r²SCAN run on hexagonal boron nitride, C_B-O_N, at the measured lattice, charge 0, Cs symmetry, atom: the defect's O, with 2 B as neighbours finished: largest wavenumber from the one-atom partial Hessian (rest of the lattice frozen) = 893 cm^-1, single-atom vibrational frequency along the axis of intermediate stiffness with all other atoms frozen = 648 cm^-1, lowest vibrational wavenumber from the single-atom partial Hessian (all other atoms frozen) = 363 cm^-1
r²SCAN run on 4H-silicon carbide (No. 186), S_C-Ti_Si, 4H polytype, charge +2, C3v symmetry, atom: the defect's S, with 3 Si and 1 Ti as neighbours finished: largest wavenumber from the one-atom partial Hessian (rest of the lattice frozen) = 403 cm^-1, single-atom vibrational frequency along the axis of intermediate stiffness with all other atoms frozen = 400 cm^-1, lowest vibrational wavenumber from the single-atom partial Hessian (all other atoms frozen) = 370 cm^-1
r²SCAN run on wurtzite AlN (P63mc), B on Al's site next to C on N's site, charge 0, C1 but nearly Cs symmetry, atom: the defect's C, with 1 B and 3 Al as neighbours finished: largest wavenumber from the one-atom partial Hessian (rest of the lattice frozen) = 715 cm^-1, single-atom vibrational frequency along the axis of intermediate stiffness with all other atoms frozen = 606 cm^-1, lowest vibrational wavenumber from the single-atom partial Hessian (all other atoms frozen) = 499 cm^-1
r²SCAN run on gallium nitride (GaN), F_N-Li_Ga, charge 0, Cs symmetry, atom: the defect's F, with 3 Ga and 1 Li as neighbours finished: largest wavenumber from the one-atom partial Hessian (rest of the lattice frozen) = 274 cm^-1, single-atom vibrational frequency along the axis of intermediate stiffness with all other atoms frozen = 260 cm^-1, lowest vibrational wavenumber from the single-atom partial Hessian (all other atoms frozen) = 230 cm^-1
r²SCAN run on C (Fd-3m), N on C's site next to N on C's site, charge +1, D3d symmetry, atom: the other of the defect's two N, with 3 C as neighbours finished: largest wavenumber from the one-atom partial Hessian (rest of the lattice frozen) = 930 cm^-1, single-atom vibrational frequency along the axis of intermediate stiffness with all other atoms frozen = 926 cm^-1, lowest vibrational wavenumber from the single-atom partial Hessian (all other atoms frozen) = 769 cm^-1
r²SCAN run on gallium arsenide (GaAs), Se_As-Si_As, charge 0, Cs symmetry, atom: the defect's Si, with 4 Ga as neighbours finished: largest wavenumber from the one-atom partial Hessian (rest of the lattice frozen) = 363 cm^-1, single-atom vibrational frequency along the axis of intermediate stiffness with all other atoms frozen = 361 cm^-1, lowest vibrational wavenumber from the single-atom partial Hessian (all other atoms frozen) = 344 cm^-1
r²SCAN run on monoclinic hafnia, Si_Hf-V_Hf, charge -3, C1 symmetry, atom: the defect's Si, with 4 O and 1 Hf as neighbours finished: largest wavenumber from the one-atom partial Hessian (rest of the lattice frozen) = 767 cm^-1, single-atom vibrational frequency along the axis of intermediate stiffness with all other atoms frozen = 671 cm^-1, lowest vibrational wavenumber from the single-atom partial Hessian (all other atoms frozen) = 505 cm^-1
r²SCAN run on baddeleyite (zirconium dioxide), Nb_Zr-Si_Zr, charge 0, C1 symmetry, atom: the defect's Si, with 4 O as neighbours finished: largest wavenumber from the one-atom partial Hessian (rest of the lattice frozen) = 636 cm^-1, single-atom vibrational frequency along the axis of intermediate stiffness with all other atoms frozen = 609 cm^-1, lowest vibrational wavenumber from the single-atom partial Hessian (all other atoms frozen) = 502 cm^-1